compound	symmetry	system	functional	remark	result
TaCo6Al	P-6m2, No. 187	neutral Ta-on-Co antisite (site 1 of 2), 24-site supercell	r2SCAN	-	density of states within about 0.4 eV of the Fermi level 0.905 states/eV per atom; spin polarisation near the Fermi level -48.85 %; net spin moment of the cell 16.86 μB; largest spin moment on one atom 1.395 μB
wurtzite MgTe	-	Br on the Te site, site fraction 1/18	mBEEF	doubtful: the moment doesn't fit the electron count, so bands are partly filled on this k-mesh	net spin moment of the cell 0.748 μB; largest spin moment on one atom 0.023 μB
Sc3Au2Ga4	C2/m, No. 12	-	r2SCAN	-	calculated band gap 0.00 eV
ZrCr6Ge6(10-11)	P6/mmm, No. 191	film thickness 7.6 Å	PBEsol	doubtful	surface energy 1.93 J/m2
Sc4IrNiCu2	R-3m, No. 166	neutral Sc-on-Cu antisite, pure-element reservoirs, 32-atom supercell	r2SCAN+SOC	doubtful: it includes the strain energy of another functional's geometry	defect formation energy 1.52 eV
ThFeH6	R-3m, No. 166	Y on the Th site, site fraction 1/4	TASK	-	net spin moment of the cell 1.006 μB; largest spin moment on one atom 0.465 μB
MgNi2In4(10-11)	R-3m, No. 166	film thickness 11.1 Å	SG4	-	calculated band gap 0.00 eV
La5Ru2Sn	Fmmm, No. 69	Zr on the La site (4-fold site), site fraction 1/20	optB88-vdW	doubtful: it includes the strain energy of another functional's geometry	substitution energy 0.30 eV
ordered Cd0.5Hg0.5O(11-20)	R-3m, No. 166	film thickness 7.0 Å	PBEsol	-	surface energy 0.48 J/m2
Ta5Mo(100)	C2/m, No. 12	film thickness 4.9 Å	PBEsol	-	work function 3.81 eV
Cd3In2O6	R3m, No. 160	-	MACE-MPA-0 (machine-learned potential)	-	shear modulus (Hill average) 25.26 GPa; Young's modulus (Hill average) 70.52 GPa; elastic constant C11 150.4 GPa; elastic constant C12 110.2 GPa; elastic constant C13 80.67 GPa; elastic constant C33 172.3 GPa
KTaO3(11-20)	R-3, No. 148	film thickness 8.1 Å	HSE06	-	surface energy 0.53 J/m2
UWN4	P4/mmm, No. 123	-	r2SCAN	-	density 12.12 g/cm³; mean distance to the nearest neighbour 2.174 Å; mean distance from U to its 8 nearest neighbours 2.237 Å; mean distance from W to its 8 nearest neighbours 2.162 Å
TiMoC	-	(110) film, roughly 8 Å in thickness, outermost Ti sites occupied by V	PBEsol	-	density of states within about 0.2 eV of the Fermi level 0.783 states/eV per atom
Pt2Ag(100)	P21/m, No. 11	film thickness 8.1 Å	HISS+SOC	-	work function 4.69 eV
L12 TaRh3	Pm-3m	(111) surface, 4.4 Å film	vdW-DF3-opt1	-	density of states within about 0.2 eV of the Fermi level 1.096 states/eV per atom
SrScPO	Pmc21, No. 26	neutral vacant O site, 32-site supercell	DD-RSH-CAM	doubtful	calculated widest gap near the Fermi level 1.690 eV
CoPt5	-	(110) film, thickness ≈ 8 Å, indexed as {100} in the underlying cubic cell	PBEsol	-	net moment 0.49 μB/atom
NdO2	C2/m	(010) surface, 4.0 Å film	PET-OMat-S+D3(BJ) (machine-learned potential)	-	surface energy 1.21 J/m2
HfW2TiO8	Cmm2	-	BLYP	-	density of states within about 0.4 eV of the Fermi level 0.395 states/eV per atom
FeRhS4	P21/c, No. 14	-	r2SCAN+SOC	-	density of states within about 0.4 eV of the Fermi level 0.634 states/eV per atom
In3N2P	R3, No. 146	-	mBEEF	-	calculated gap between filled and empty levels 0.000 eV
ScSbSe3	P21/m, No. 11	-	BEEF-vdW	-	volume 28.6 Å³/atom
BaMgAgGa(11-20)	R3m, No. 160	film thickness 4.7 Å	HSE03+SOC	-	density of states within about 0.2 eV of the Fermi level 0.571 states/eV per atom
W2S5O	C2/m, No. 12	-	PBEsol	-	bulk modulus 30 GPa
In4SbTe3	I4/mmm, No. 139	Se on the Te site (site 2 of 2), site fraction 1/12	r2SCAN+D3(BJ)-ATM+SOC	-	density of states within about 0.4 eV of the Fermi level 0.335 states/eV per atom
TaMo3Se2S4Te2	Cm, No. 8	-	rev-vdW-DF2	doubtful: it includes the strain energy of another functional's geometry	energy of mixing from TaMo3Se6Te2 and TaMo3S6Te2 in the Cm structure -9.763 meV/atom
BaCu4As2	R-3m, No. 166	-	r2SCAN	-	density of states within about 0.4 eV of the Fermi level 0.244 states/eV per atom
Nb2WRh3Al6	Cmmm, No. 65	-	HSE06	-	energy of formation -0.77 eV/atom
Cs2UBr6(111)	Fm-3m, No. 225	film thickness 6.4 Å	PBEsol	-	largest spin moment on one atom 2.086 μB
La2IrAg(11-20)	R-3m, No. 166	film thickness 8.4 Å	PBEsol	-	work function 3.33 eV
In2AlSb3(010)	Cm, No. 8	film thickness 11.5 Å	v2-sregTM	-	density of states within about 0.2 eV of the Fermi level 0.426 states/eV per atom